Simulation summary

We ran DFT-r2SCAN on the (100) facet of SrCdI4 (No. 63) and found that its surface energy is 0.12 J/m².

When the (213) facet of Cr5B3 (No. 140) (NM calculation) is calculated with DFT-r2SCAN, the surface energy is 3.45 J/m².

When the (310) surface of Tb2CdGe2 (P4/mbm) is calculated with DFT-r2SCAN, the surface energy is 1.16 J/m².

When the (011) facet of TiP2S6 (No. 43) is calculated with DFT-r2SCAN (remark: may be polar), the surface energy is 0.20 J/m².

When the (210) facet of Pm3TlC (No. 221) is calculated with r2SCAN+rVV10, the surface energy is 1.36 J/m².

We ran DFT-r2SCAN on the (103) facet of LiBa3Sc2GaAs2O5 (No. 119) (remark: may be polar) and found that its surface energy is 0.87 J/m².

When the (10-10) facet of Sc2Au4ZnAl (No. 164) is calculated with DFT-r2SCAN, the surface energy is 1.46 J/m².

When the (310) facet of CuTi2Te4 (No. 227) is calculated with DFT-r2SCAN, the surface energy is 0.48 J/m².

We ran DFT-r2SCAN on the (10-17) surface of BaCd2(AsO4)2 (R-3) (remark: perhaps lowered by a distortion) and found that its surface energy is 0.60 J/m².

We ran DFT-r2SCAN on the (331) facet of MnCo2Rh (No. 216) and found that its surface energy is 2.04 J/m².

We ran DFT-r2SCAN on the (110) facet of Co3RhIn4 (No. 229) and found that its surface energy is 1.14 J/m².

When the (001) facet of Mn2Pd6B (No. 123) is calculated with DFT-r2SCAN, the surface energy is 1.55 J/m².